Calculated properties

Within r2SCAN+rVV10, C15H10BF2NO in P-1, No. 2 is found to have a ΔHf of -0.38 eV/atom.
In the lab, VKO3 (orthorhombic, Pbcm) shows a formation enthalpy of -1170 kJ/mol, or -2.425 eV/atom. Within r2SCAN, VKO3 in P2_1/m, No. 11 is found to have a ΔHf of -2.51 eV/atom.
Within r2SCAN, HoNdCs2O4 in P-3m1, No. 164 is found to have a ΔHf of -2.82 eV/atom.
Within r2SCAN+rVV10, IrTlCs2I6 in Fm-3m, No. 225 is found to have a ΔHf of -0.90 eV/atom.
In2ZnCu4Mg in P4/mmm, No. 123 was studied in r2SCAN, where its ΔHf equals -0.04 eV/atom.
Within r2SCAN, In3Co2La7 in Cmmm, No. 65 is found to have a ΔHf of -0.34 eV/atom.
V2PaCeO8 in C2, No. 5 was studied in r2SCAN+U, where its ΔHf equals -3.22 eV/atom.
In4La3 in Immm, No. 71 was studied in r2SCAN, where its ΔHf equals -0.64 eV/atom.
InZnAuSc in F-43m, No. 216 was studied in r2SCAN, where its ΔHf equals -0.50 eV/atom.
Within r2SCAN, Bi3AuNi in C2/m, No. 12 is found to have a ΔHf of 0.03 eV/atom.
Na2In2B2P4O18H2 in P2_1/c, No. 14 was studied in r2SCAN, where its ΔHf equals -2.28 eV/atom.
Within r2SCAN+rVV10, LiTl2PS4 in Fddd is found to have a ΔHf of -0.64 eV/atom.
Within r2SCAN+rVV10, CrZn2Cs2Te4 in C2/m, No. 12 is found to have a ΔHf of -0.80 eV/atom.
AuLaBa2 in P4mm, No. 99 was studied in r2SCAN, where its ΔHf equals -0.38 eV/atom.
Within r2SCAN, FeCu6GeSe8 in F-43m, No. 216 is found to have a ΔHf of -0.29 eV/atom.
MnMg6S8 in Fm-3m, No. 225 was studied in r2SCAN, where its ΔHf equals -1.48 eV/atom.
Within r2SCAN, Sc2SbP in R-3m, No. 166 is found to have a ΔHf of -1.37 eV/atom.
Within r2SCAN+rVV10, Bi2MnSr in I4/mmm, No. 139 is found to have a ΔHf of -0.59 eV/atom.
Within r2SCAN, cubic Laves phase Mg2Gd is found to have a ΔHf of -0.11 eV/atom.
Bi3Sr2 in Pnna, No. 52 was studied in r2SCAN+rVV10, where its ΔHf equals -0.85 eV/atom.
Y3PtSn3 in C2/m was studied in r2SCAN, where its ΔHf equals -0.97 eV/atom.
AlInMg2 in Pmmm, No. 47 was studied in r2SCAN, where its ΔHf equals -0.05 eV/atom.
Be2CsF5 in C2, No. 5 was studied in r2SCAN, where its ΔHf equals -3.44 eV/atom.
Within r2SCAN, Ga9Ir2Sr3 in Immm, No. 71 is found to have a ΔHf of -0.50 eV/atom.